Simulation summary

* fluorinated monoclinic HfO2(-111) at a coverage of 18.3 F nm⁻², one impact of a neutral 50 eV Ar atom, incident along the normal, aimed at a point 0.1 Å from the middle of the widest gap between the top atoms, on a line that passes 1.73 Å from F 1.0 Å above the top and 1.85 Å from F 0.3 Å above the top, slab at 0 K, depths below the host's highest atom, negative above it: r²SCAN molecular dynamics (remark: one trajectory, not a mean) depth coordinate of the projectile at time 25.2 fs -0.78 Å, depth coordinate of the projectile at time 31.8 fs -1.12 Å, depth coordinate of the projectile at time 38.7 fs -1.58 Å, depth coordinate of the projectile at time 46.1 fs -2.13 Å, depth coordinate of the projectile at time 61.5 fs -3.32 Å, depth coordinate of the projectile at time 69.3 fs -3.93 Å
* pristine Pt(111), one impact of a neutral 14.3 eV Xe atom, incident at 45° from the normal, on a line that passes 0.88 Å from Pt at the top and 1.29 Å from Pt at the top, slab at 0 K, depths below the host's highest atom, negative above it: r²SCAN molecular dynamics (remark: one trajectory, not a mean) depth coordinate of the projectile at time 88.2 fs -1.68 Å, depth coordinate of the projectile at time 96.3 fs -1.69 Å, depth coordinate of the projectile at time 142.2 fs -2.39 Å, depth coordinate of the projectile at time 185.2 fs -3.18 Å, depth coordinate of the projectile at time 206.6 fs -3.58 Å, depth coordinate of the projectile at time 249.8 fs -4.38 Å
* pristine W(100), one impact of a neutral 15 eV He atom, incident along the normal, on a line that passes 1.18 Å from W at the top and 1.79 Å from W at the top, slab at 0 K, depths below the host's highest atom, negative above it: r²SCAN molecular dynamics (remark: one trajectory, not a mean) depth coordinate of the projectile at time 0.5 fs -3.27 Å, depth coordinate of the projectile at time 2.9 fs -2.62 Å, depth coordinate of the projectile at time 5.3 fs -1.97 Å, depth coordinate of the projectile at time 7.8 fs -1.32 Å, depth coordinate of the projectile at time 10.5 fs -0.68 Å, depth coordinate of the projectile at time 11.1 fs -0.56 Å
* clean Si(100)-p(2×2) with buckled dimers, one impact of a neutral 25 eV Cl atom, incident along the normal, aimed at a point 0.1 Å from the highest Si atom, on a line that passes 0.10 Å from Si at the top and 1.82 Å from Si 1.4 Å below the top, slab at 0 K, depths below the host's highest atom, negative above it: r²SCAN molecular dynamics (remark: one trajectory, not a mean) depth coordinate of the projectile at time 0.8 fs -3.76 Å, depth coordinate of the projectile at time 6.1 fs -3.13 Å, depth coordinate of the projectile at time 11.3 fs -2.50 Å, depth coordinate of the projectile at time 16.4 fs -1.87 Å, depth coordinate of the projectile at time 22.2 fs -1.26 Å, depth coordinate of the projectile at time 23.3 fs -1.19 Å
* pristine Cu(111), one impact of a neutral 25 eV H atom, incident along the normal, on a line that passes 0.71 Å from Cu at the top and 1.90 Å from Cu at the top, slab at 0 K, at the moment of the greatest force on the projectile: r²SCAN molecular dynamics (remark: the slab is thin for this impact; one trajectory, not a mean; leaves out the loss to the electrons, which may be larger) instantaneous penetration depth of the projectile from the topmost host atom (negative above it) 8.72 Å
* bare Ru(0001), one impact of a neutral 25 eV Ar atom, incident along the normal, aimed at a point 0.1 Å from the middle of the widest gap between the top atoms, on a line that passes 1.46 Å from Ru at the top and 1.58 Å from Ru at the top, slab at 0 K, depths below the host's highest atom, negative above it: r²SCAN molecular dynamics (remark: one trajectory, not a mean) depth coordinate of the projectile at time 35.8 fs -0.56 Å, depth coordinate of the projectile at time 66.7 fs -0.80 Å, depth coordinate of the projectile at time 86.5 fs -1.45 Å, depth coordinate of the projectile at time 103.6 fs -2.10 Å, depth coordinate of the projectile at time 120.1 fs -2.75 Å, depth coordinate of the projectile at time 136.4 fs -3.39 Å
* rearranged form of amorphous SiO2 with F, one impact of a neutral 25 eV Ar atom, incident along the normal, on a line that passes 0.81 Å from F at the top and 1.47 Å from Si 1.3 Å below the top, slab at 0 K, depths below the host's highest atom, negative above it: r²SCAN molecular dynamics (remark: one trajectory, not a mean; a learned potential made the glass) depth coordinate of the projectile at time 1.2 fs -3.11 Å, depth coordinate of the projectile at time 7.1 fs -2.46 Å, depth coordinate of the projectile at time 13.1 fs -1.82 Å, depth coordinate of the projectile at time 19.6 fs -1.18 Å, depth coordinate of the projectile at time 21.1 fs -1.06 Å, depth coordinate of the projectile at time 27.9 fs -0.62 Å
* C(0001) (graphite), one impact of a neutral 14 eV Ar atom, incident at 45° from the normal, on a line that passes 2.00 Å from C at the top and 1.01 Å from C at the top, slab at 0 K, depths below the host's highest atom, negative above it: r²SCAN molecular dynamics (remark: one trajectory, not a mean) depth coordinate of the projectile at time 45.6 fs -1.62 Å, depth coordinate of the projectile at time 57.7 fs -1.79 Å, depth coordinate of the projectile at time 69.6 fs -2.08 Å, depth coordinate of the projectile at time 81.5 fs -2.42 Å, depth coordinate of the projectile at time 93.2 fs -2.76 Å, depth coordinate of the projectile at time 105 fs -3.11 Å